NbVS5 in P2_1/m, point defect Ta_V, 1 out of 4
functional: PBEsol+DMFT
largest persistent d-electron local moment in the paramagnet: 1.592 μ_B
maximum short-time (τ = 0) d-shell moment: 2.237 μ_B

Fe13Ge3 in Pm-3m
functional: PBEsol+DMFT
largest persistent d-electron local moment in the paramagnet: 2.311 μ_B
maximum short-time (τ = 0) d-shell moment: 2.573 μ_B

MgMnAu2 in Fm-3m, (110) surface, 4.5 Å thin film
functional: PBEsol+DMFT
largest persistent d-electron local moment in the paramagnet: 3.885 μ_B
maximum short-time (τ = 0) d-shell moment: 3.947 μ_B

Fe3AlSi2 in P6/mmm
functional: PBEsol+DMFT
largest persistent d-electron local moment in the paramagnet: 0.909 μ_B
maximum short-time (τ = 0) d-shell moment: 1.846 μ_B
QP mass enhancement: 2.405